Calculated properties

(1 1 -1)-oriented Cs2GeSe3 surface (C2/m, monoclinic), top layer Cs, then Se, from the bulk band edges / r²SCAN+rVV10 / ionization energy: 4.4 eV